Computed values

1. In-Ga-Zn oxide (amorphous, 3:1:1 metal atomic ratio), O atom (of a hydroxyl; neighbours Zn at 2.01 Å (which has 4 O), In at 2.12 Å (4 O), Zn at 2.18 Å (5 O); H at 1.013 Å; 1.01 Å from the defect) at interstitial H (charge -1; as a hydroxyl; nearest metals In at 2.3 Å, Zn at 2.3 Å, Zn at 2.6 Å, In at 2.7 Å and In at 2.8 Å): LAK on r²SCAN geometries (remark: such values missed their lab check; a learned potential made the glass; it may ionize in a larger cell; metals trap two of the electrons, and in HSE06 such forms are almost never as stable as charge +1; the sign means little, as η is near 1) quadrupole coupling C_Q of ¹⁷O -3.49 MHz, field-gradient asymmetry η 0.78
2. aminated monoclinic HfO2(001) with 3.8 bridging NH2 and 3.8 bridging OH per nm², band of the N-H stretch of NH bonded to three Hf (one mode per cell) at the reacting site after the step N-H* + HfCl4 → N-HfCl3* + HCl, 1.1 nm² supercell: DFT-PBEsol (remark: such values missed their lab check in r2SCAN+rVV10; the product may have lower forms) harmonic wavenumber 3423 cm-1
3. gaseous W(CO)4(N2), name: tetracarbonyl(dinitrogen)tungsten: binary-encounter-Bethe (BEB) theory on G0W0 levels//ωB97X-D3(BJ) (remark: not checked against measurements) total electron-impact ionization cross section at 50 eV 19.6 Å², total electron-impact ionization cross section at 70 eV 21.3 Å², total electron-impact ionization cross section at 100 eV 21.3 Å², total electron-impact ionization cross section at 200 eV 17.8 Å², total electron-impact ionization cross section at 500 eV 10.9 Å², total electron-impact ionization cross section at 1000 eV 6.70 Å²
4. gaseous CoCl2(AsH3), name: (arsine)dichlorocobalt: ωB97M-V//ωB97X-D3(BJ) change in the anion's energy on relaxing from the neutral's geometry (the anion is in loosely held pieces) -0.20 eV
5. N_O near the a-Al2O3/a-In3GaZn2O8 interface, at a depth of 2.4 Å in amorphous In3GaZn2O8 from interface 1, with 2 Ga and 1 Zn nearest neighbors: DFT-HSE06 (remark: one site in one model; this method missed its lab check) isotropic N-14 hyperfine coupling of the atom with the most spin (charge state +2) 37.7 MHz
6. reaction TiCpCl3* → Ti(cyclo[CCHCHCHCH])Cl3* + H* on Al-terminated Al3Ti(110) precovered with 7.1 CH3 per nm², 1.4 nm² surface supercell: harmonic transition-state theory on optB88-vdW//rev-vdW-DF2 (remark: the same calculation in rev-vdW-DF2 missed its lab check on clean surfaces' barriers; an adsorbed state may be short-lived; the layer has a lower arrangement that the search missed; the search may have missed a lower arrangement of the layer; the layer is metastable; may be too fast, as any rise to the separated fragments isn't counted) log10 of the forward rate constant in s⁻¹ (200 °C) -10.1, log10 of the forward rate constant in s⁻¹ (300 °C) -6.1, log10 of the forward rate constant in s⁻¹ (400 °C) -3.3
7. Br-terminated Si(100)-(2×1) (one Br per dimer atom), etch step (*Si)2(*SiBr)SiBr + MeOH(g) → (*Si)2(*SiBr)Si(OCH3) + HBr(g) (MeOH replacing Br), 1.18 nm² supercell: transition-state theory on r²SCAN+rVV10 (remark: this method missed its lab check on barriers) log10 of the rate of crossing the barrier in s⁻¹ (from the gas at 1 Torr, per free site, 25 °C) -11.3, log10 of the rate of crossing the barrier in s⁻¹ (from the gas at 1 Torr, per free site, 250 °C) -6.2, log10 of the rate of crossing the barrier in s⁻¹ (from the gas at 1 Torr, per free site, 600 °C) -3.4, log10 of the rate constant of crossing the barrier in s⁻¹ (from the adsorbed state, 25 °C) -5.3, log10 of the rate constant of crossing the barrier in s⁻¹ (from the adsorbed state, 250 °C) 1.1, log10 of the rate constant of crossing the barrier in s⁻¹ (from the adsorbed state, 600 °C) 4.5
8. clean β-Si3N4(0001) surface, C atom (bonded to H, 2 C and Mg) of adsorbed MgCp2 (with a ligand detached from its metal), surface coverage 0.67 nm⁻²: r²SCAN+rVV10 (remark: the surface is metastable, as it has a lower form; partly dissociated, with a bond stretched by over 18%; at best metastable, as a reacted form is lower) bond length C-H 1.08 Å, shortest bond length C-C 1.36 Å, longest bond length C-C 1.48 Å, bond length C-Mg 2.50 Å, height above the adsorbate-free surface's top heavy atom 2.3 Å
9. ZrSiO4 (space group I41/amd), vacant silicon site, total spin moment of 0 μB in the -2 charge state and 1 μB in the -3 charge state, with a metastable structure in the -2 charge state: r²SCAN + one-dimensional multiphonon theory with HSE06 coupling (remark: one charge is never the lowest (negative U); a lower electronic state was found; the carrier changes its orbital on the way; one vibration describes it poorly; from an extrapolated curve; the repulsion is overstated; such values missed their lab check badly, and real capture can be far faster) direct multiphonon capture cross-section at 300 K (electron capture at charge -2) 4.3e-23 cm²
10. ordered Hf0.5Zr0.5O2 (space group Cmmm), tungsten at the hafnium position: DFT-r2SCAN (remark: the spin is unsure) local moment on the W atom (charge -3, in its PAW sphere) 0.89 μB
11. ZB GaAs, gallium–nitrogen complex (Ga_As–N_As), most stable configuration of each charge state: DFT-r2SCAN relaxation volume (charge -2, Fermi level at the valence band top) -23.4 Å³, relaxation volume (charge -2, Fermi level at the conduction band bottom) -58.9 Å³, slope of the formation energy with tensile biaxial strain in the (001) plane (charge -2, Fermi level at the valence band top, minimum over orientations) 117 meV/%, slope of the formation energy with tensile biaxial strain in the (001) plane (charge -2, Fermi level at the valence band top, maximum over orientations) 130 meV/%, slope of the formation energy with tensile strain under uniaxial stress along [110] (charge -2, Fermi level at the valence band top, minimum over orientations) 51 meV/%, slope of the formation energy with tensile strain under uniaxial stress along [110] (charge -2, Fermi level at the valence band top, maximum over orientations) 69 meV/%
12. InGaZnO4 in the R3m structure with 11.1% Te occupancy of the In positions (dopant density 1.4×10²¹ cm⁻³), crystalline, Ga and Zn in distinct layers, ordered neutral dopants, lattice constants fixed at pristine r2SCAN values, dopant site symmetry m, SOC neglected: HSE06 on r²SCAN geometries (remark: not checked against measurements; another form is close in energy, and other methods may prefer it) Fermi level above the conduction band edge (undoped host with as many electrons in jellium) 1.374 eV
13. cubic Y2O3 (space group Ia-3), Ti on Y's site, on the Y site with 6 O neighbours at a mean 2.28 Å, net spin 0 μB at charge +1 and 1 μB at charge 0: DD-r²SCAN + one-dimensional multiphonon theory with HSE06 coupling (remark: from an extrapolated curve; other routes probably dominate; such values missed their lab check badly, and real capture can be far faster) direct multiphonon capture cross-section at 300 K (electron capture at charge +1) 1.3e-17 cm²
14. N2H4 adsorbed on a freestanding MoS2 monolayer with one S vacancy per 16 top-layer S sites, molecular adsorption, coverage 0.72 nm⁻²: r²SCAN+rVV10 net Bader charge on the adsorbate 0.15 e, vacuum level shift on adsorption -0.30 eV
15. 3C-SiC (space group F-43m), boron–phosphorus complex (B_Si–P_Si), 3C polytype, charge 0, Cs symmetry, local vibrational mode: the highest of 4, mostly of atoms other than the defect's P and B, in a phonon gap: DFT-r2SCAN share of the mode's kinetic energy (on a C 1.83 Å from the defect's P, the higher in share of 2 such) 0.31, share of the mode's kinetic energy (on a C 1.83 Å from the defect's P, the lower in share of 2 such) 0.31, share of the mode's kinetic energy (on a C 1.84 Å from the defect's P) 0.15
16. amorphous form of Ga2O3, Ga atom (bonded to 6 O at 1.92 to 2.16 Å), pristine structure from quench run 5: HSE06 on r²SCAN geometries (remark: such values missed their lab check; a learned potential made the glass) quadrupole coupling C_Q of ⁷¹Ga 14.0 MHz